First-principles data

With DFT-r2SCAN, we obtain for LaSc2Au4Zn intermetallic in R-3m a density of states at the Fermi energy of 0.58 per eV per atom.
With DFT-r2SCAN, we obtain for Ti14TaNb intermetallic in Amm2 a density of states at the Fermi energy of 0.95 per eV per atom.